| formula | space group | functional | calculated excess of the least direct gap over the band gap by DD-RSH-CAM [eV] |
|---|---|---|---|
| chalcopyrite cadmium silicon diphosphide | - | DD-RSH-CAM with spin-orbit coupling | 0.00 |
| BaSrGaNbO6 | F-43m | DD-RSH-CAM with spin-orbit coupling | 0.00 |
| CuBe2GaSe4 | I-4 | DD-RSH-CAM with spin-orbit coupling | 0.00 |
| ordered Ba0.5Sr1.5ScGaO5 | P1 | DD-RSH-CAM with spin-orbit coupling | 0.00 |
| Hf(SeO3)2 | P-3 | DD-RSH-CAM with spin-orbit coupling | 0.54 |
| ordered HgGa2Ge0.5Si0.5P4 | Pm | DD-RSH-CAM with spin-orbit coupling | 0.00 |
| Li2BeSe2 | Ibam | DD-RSH-CAM with spin-orbit coupling | 0.00 |
| trimagnesium diphosphide (Mg3P2) | Pn-3m | DD-RSH-CAM | 0.13 |
| Sr3ScRhO6 | R-3c | DD-RSH-CAM with spin-orbit coupling | 0.09 |
| ScGaO3 | C2/m | DD-RSH-CAM with spin-orbit coupling | 0.00 |
| Ra2SiO4 | P-3m1 | DD-RSH-CAM with spin-orbit coupling | 0.00 |
| Ba3Y4O9 | P6_322 | DD-RSH-CAM with spin-orbit coupling | 0.15 |